{"formula": "Zr3Ta3AlIr", "sg": "R32", "case": "2 + 2 superlattice", "xc": "MACE-MPA-0 (machine-learned potential)", "ΔH_f [eV per atom]": -0.3}
{"formula": "Cu2C2N2SeS", "sg": "Pc", "case": "2 + 2 superlattice", "xc": "DFT (PBEsol)", "mean electronic dielectric constant ε_∞": 5.066, "long-wavelength refractive index n_∞ averaged over polarisation directions": 2.251}
{"formula": "Sr2AgPdAu8", "sg": "P-6m2", "case": "2 + 2 superlattice", "xc": "MS-B86bl", "N(E) within ~0.4 eV of E_F [states/eV per atom]": 0.339}
{"formula": "Sr2Rh", "sg": "Fm-3m", "xc": "WC", "mean atomic volume [Å³/atom]": 30}